We ran binary-encounter-Bethe (BEB) theory on Hartree-Fock orbitals with an ωB97M-V threshold on gaseous In(NMe2) (name: (dimethylamido)indium) (remark: not checked against measurements) and found that its total electron-impact ionization cross section at 8 eV is 0.142 Å².
When the reaction H* + H* → H2(g) (recombinative desorption) at two bonded surface atoms (Ga-H and N-H) on otherwise bare GaN (10-10) face strained −1.5% parallel to the surface (1.28 nm² simulation cell) is calculated with rev-vdW-DF2//r²SCAN+rVV10 (remark: r2SCAN+rVV10 missed its lab check on barriers), the activation barrier is 2.44 eV and the reverse barrier (from the adsorbed products) is 0.78 eV.
We ran PBEsol ΔSCF on r²SCAN geometries on the magnesium-lanthanum pair (Mg_Hf–La_Hf) in ordered Hf0.5Zr0.5O2 in Pc (polar orthorhombic phase, Hf and Zr in alternate (001) planes, charge -1, atom: Mg with 7 O at 1.99 to 2.40 Å, part of the defect) (remark: such values missed their lab check, which had only other elements; the frozen core may make Mg's shifts 10 to 20% too large) and found that its core-level Mg 2p binding-energy shift (relative to Mg on Hf's site at charge -2) is 0.10 eV.
We ran optB88-vdW//rev-vdW-DF2 on the reaction chd* → cyclo[CH2CHCHCHCHCH]* + H* on Rh(111) precovered with 1.9 (EtCp) per nm² (1.57 nm² cell, chd: 1,3-cyclohexadiene) (remark: the same calculation in rev-vdW-DF2 missed its lab check on clean surfaces' barriers; any barrier to entering the layer is left out) and found that its energy of the transition state relative to the gas-phase reactant is -1.57 eV.
We ran G0W0@ωB97X-D3(BJ)//ωB97X-D3(BJ) on gaseous YCl3(PH3) (name: trichloro(phosphine)yttrium) (remark: not checked against measurements) and found that its binding energy of occupied level 1 (counted from the highest, with levels of like energy grouped) is 11.2 eV, its binding energy of occupied level 2 (counted from the highest, with levels of like energy grouped) is 11.5 eV, its binding energy of occupied level 3 (counted from the highest, with levels of like energy grouped) is 12.0 eV, its binding energy of occupied level 4 (counted from the highest, with levels of like energy grouped) is 12.3 eV, its binding energy of occupied level 5 (counted from the highest, with levels of like energy grouped) is 12.8 eV and its binding energy of occupied level 6 (counted from the highest, with levels of like energy grouped) is 15.7 eV.
When an O atom (bonded to 3 In; 3.02 Å from the defect) at interstitial H (charge -1; as a hydroxyl; nearest metals In at 2.7 Å, In at 2.8 Å, In at 2.9 Å, In at 3.2 Å and In at 3.7 Å) in am-In2O3 is calculated with LAK on r²SCAN geometries (remark: such values missed their lab check; a learned potential made the glass; metals trap two of the electrons, and in HSE06 such forms are almost never as stable as charge +1), the quadrupole coupling C_Q of ¹⁷O is 5.75 MHz.
When the band of the O-H stretch of hydrogen-bonded OH bonded to Si (one mode per cell) at the reacting site after the step O-HfBr3* + NH3 → O-HfBr2(NH2)* + HBr (earlier: HfBr4 binds at O-H and loses Br as HBr) on OH-terminated α-cristobalite SiO2(101) with 4.9 single Si-OH groups per nm² (slab model with a cell area of 1.6 nm²) is calculated with rev-vdW-DF2 (remark: the product may have lower forms), the mean length of the stretching bonds is 1.008 Å.
When Si at the Al Σ11 (332) symmetric tilt GB with [1-10] tilt axis (fcc) (replacing Al at the most compressed boundary site, coverage of one solute atom per 1.12 nm²) is calculated with r²SCAN (remark: this method missed its lab check), the segregation energy from a substitutional site in bulk Al (negative if bound) is -0.02 eV.
When the gas-phase ion-pair formation e⁻ + MgCp(SiH3) → Mg(SiH3)⁺ + Cp⁻ + e⁻ is calculated with r²SCAN-D4//ωB97X-D3(BJ) (remark: not checked against measurements), the thermochemical threshold energy at 0 K is 8.42 eV.
We ran r²SCAN on an O atom (bonded to 3 In and 1 Ga; 2.53 Å from the defect) at an O vacancy (charge +2; the missing O was bonded to 3 In and 1 Ga; nearest metals In at 2.0 Å, In at 2.1 Å, Ga at 2.3 Å, In at 2.5 Å and Ga at 3.3 Å) in amorphous In-Ga oxide (In:Ga = 1:1) (remark: not checked against measurements; a learned potential made the glass; without the cell's charged background, about 0.2 eV higher per unit of positive charge; with the core hole its sign may differ) and found that its initial-state O 1s binding-energy shift (relative to its element's mean in the defect-free film) is -0.09 eV and its initial-state O 1s binding-energy shift (relative to the same atom without the defect) is 0.36 eV.
When the band of the Hf-O stretch of O bonded to Hf and Zr (one mode per cell) at the reacting site after the step O-HfCl3* + H2O → O-HfCl2(OH)* + HCl (earlier: HfCl4 binds at O-H and loses Cl as HCl) on hydroxylated monoclinic ZrO2(-111), with 4.5 bridging OH per nm² (1.3 nm² cell) is calculated with r²SCAN+rVV10 (remark: not checked against measurements; the product may have lower forms), the infrared intensity (per cell, field normal to the surface) is 7.5 km/mol.
When the gallium-fluorine pair (Ga_Al–F_O) in θ-aluminum oxide in C2/m (charge 0, spin 1/2, on the Al site with 4 O at a mean 1.77 Å and the O site with 3 Al at a mean 1.83 Å, about Cs symmetry, nucleus: O with 3 Al at 1.77 to 1.88 Å, 3.46 Å from the atom with the most spin, mean of 2 alike) is calculated with HSE (remark: this charge is never the stable one), the principal ¹⁷O hyperfine value (smallest in size) is -9.58 MHz, the principal ¹⁷O hyperfine value (middle in size) is -9.62 MHz, the principal ¹⁷O hyperfine value (largest in size) is -12.3 MHz and the core-polarization part of the isotropic ¹⁷O hyperfine coupling is 0.34 MHz.
We ran ωB97M-V/SMD//B3LYP-D4 on aqueous-phase oxidation of the Ge-Ge bond of Ge(OH)3-GeH3 (Ge cluster model) by H2O2 + NH3 (multi-step oxidation pathway, 3 extra explicit waters, 1 mol L⁻¹ pre-associated etchant) (remark: this method missed its lab check; probably too high, as this functional overestimates saddles with a long O-O bond; ωB97M-V's barriers for Ge and SiGe are far above those from measured etch rates) and found that its Gibbs energy barrier at 25 °C (largest rise from the reactants or any minimum reached first) is 105.0 kJ/mol and its log10 of the Eyring rate per bond in s⁻¹ (25 °C, 1 mol/L of preassociated etchant) is -5.6.
We ran BEEF-vdW on rev-vdW-DF2 geometries on an ordered monolayer of the sulfonic acid C4H10O3S (R-SO3H → RSO3* + H*, R = butyl, H* on a surface anion) on bare (010) facet of the β polymorph of Ga2O3 (1-molecule cell, 1.46 molecules/nm²) (remark: not checked against measurements; the uncoated surface has a lower, rebuilt form) and found that its reaction energy per molecule (from the uncoated surface and the gas, negative if favourable) is -3.25 eV.
We ran ωB97X-D3(BJ) on the gas-phase ligand exchange WO(CH3)F3 + Al(CH3)3 → WO(CH3)2F2 + Al(CH3)2F and found that its W-C distance (new bond in the first product) is 2.12 Å, its W-C Mayer bond order (new bond in the first product) is 1.01, its Hirshfeld charge on the W in the first product is 0.84 e, its Al-F distance (new bond in the second product) is 1.67 Å, its Al-F Mayer bond order (new bond in the second product) is 1.06 and its Hirshfeld charge on the Al in the second product is 0.65 e.
When the nitrogen-indium pair (N_O–In_Hf) in monoclinic hafnia (charge +3, spin 1/2, on the O site with 3 Hf at a mean 2.08 Å, about C1 symmetry, nucleus: O with 1 N at 1.34 Å, 2 Hf at 2.23 to 2.50 Å and 1 In at 2.25 Å, 1.34 Å from the atom with the most spin) is calculated with PBEsol on HSE06 geometries, the isotropic ¹⁷O hyperfine coupling a is -9.66 MHz, the axial ¹⁷O hyperfine coupling b (A∥ = a + 2b) is -31.5 MHz, the quadrupole coupling eQVzz/h of ¹⁷O is -10.5 MHz and the net spin on the atom (in its Voronoi cell) is 0.180 electrons.
When a surface Ir atom (bonded to 9 Ir, and to C of the adsorbate; 0.1 Å above the adsorbate-free surface's top heavy atom) beside the adsorbed product of the step Ru(EtCp)2 → Ru(EtCp)* + EtCp* on clean Ir(111) (surface coverage 0.98 nm⁻²) is calculated with RPBE ΔSCF on r²SCAN+rVV10 geometries (remark: its lab check passed, but had no case like this; the product may have lower forms), the core-level Ir 4f7/2 binding energy (from the Fermi level, calibrated to one measured line) is 60.50 eV and the core-level Ir 4f7/2 binding-energy shift (relative to the substrate's own line) is -0.31 eV.
When the fourth transition state in the aqueous cleavage of the Si-O bond of SiF-O at a corner of the cube Si8O12, whose other corners bear H (a cluster model of SiO2) by HF2⁻ (3 further explicit waters, etchant at 1 mol/L, associative path; at this point: Si-O breaks) is calculated with B3LYP-D4/C-PCM, the Si-O distance (bond to the leaving group) is 2.826 Å and the magnitude of the imaginary frequency is 35 cm-1.
We ran G₀W₀@r²SCAN + r²SCAN relaxation energies on the nickel interstitial in cubic yttria in Ia-3 (remark: a lower state may be missing; less sure for a partly filled d or f shell; the carriers may be the host's own; a charge may not be stable; the host's gap may be too narrow; not converged with the cell's size; not checked against measurements) and found that its transition level above valence band (0/-1) is 5.70 eV.
We ran optB88-vdW//rev-vdW-DF2 on the reaction SiH2I2* → SiH2I* + I* on Co/Si-terminated CoSi(100) precovered with 4.3 PF3 per nm² (1.17 nm² cell) (remark: not checked against measurements) and found that its reaction energy (each species adsorbed separately) is -0.68 eV.
We ran r²SCAN on an O atom (bonded to 3 Ga at 1.82 to 2.01 Å) in amorphous In-Ga-Zn-O (In:Ga:Zn = 1:4:1) (pristine, quenched model 7) (remark: such values missed their lab check; a learned potential made the glass) and found that its quadrupole coupling C_Q of ¹⁷O is 4.97 MHz and its field-gradient asymmetry η is 0.41.
We ran RPBE + defect scattering theory on the vacancy-nitrogen pair (V_Lu–N_i) in Al2Lu in Fd-3m (remark: not checked against measurements) and found that its residual resistivity in the dilute limit is 45.4 μΩ cm per at.%.
We ran r²SCAN on a vacant O site near the interface of (001)-oriented monoclinic HfO2 on amorphous SiO2 (at a depth of 2.5 Å in monoclinic HfO2 from interface 1) (remark: one site in one model; shallow levels aren't counted) and found that its stable charge with the Fermi level at the VBM of monoclinic HfO2 is 2 e and its stable charge with the Fermi level at the CBM of monoclinic HfO2 is -1 e.
We ran RPBE//rev-vdW-DF2 on adsorbed SiH2Cl2 on the silicon-terminated (110) surface of Mo3Si already bearing 3.0 CO per square nanometer (periodic surface cell of 1.35 square nanometres) (remark: the same calculation in rev-vdW-DF2 missed its lab check on clean surfaces; an adsorbed state may be short-lived; it may split as it lands) and found that its adsorption energy (negative if bound) is -0.64 eV and its change in adsorption energy from the clean surface (positive if weaker) is 0.13 eV.